First-principles data

PBE0 predicts that spinel CdFe2O4 (Fd-3m) has a mean atomic volume of 11.8 Å³/atom.